Calculated properties

[optB88-vdW//rev-vdW-DF2] bond-breaking step Si2H6* → SiH3SiH2* + H* on bromine-precovered molybdenum (110), 3.6 Br nm⁻², simulation cell of 1.12 nm² in the surface plane (remark: the same calculation in rev-vdW-DF2 missed its lab check on clean surfaces' barriers; an adsorbate has partly split; it may split as it lands; a reactant or product has no intact minimum; further bonds break past the saddle): activation barrier from the adsorbed reactant = 0.05 eV
[rev-vdW-DF2] the reaction Rh(acac)3* → Rh(CH3C(O)CHC(CH2)O)(acac)2* + H* on Rh(211) precovered with 1.1 acac per nm², 1.78 nm² cell, acac: acetylacetonate (remark: this method missed its lab check on clean surfaces' barriers; the barrier may be too high, as the path starts above the reactants' lowest state): activation barrier from the adsorbed reactant = 0.73 eV, energy of the transition state less that on the clean surface, both relative to the gas = 0.46 eV